Task: estimate the vdW-DF-cx result for ScInSb2Se6 [Pm] (remark: doubtful: it includes the strain energy of another functional's geometry).
Answer: mixing energy relative to ScSbSe₃ and InSbSe₃ in the P21/m structure 5.839 meV atom⁻¹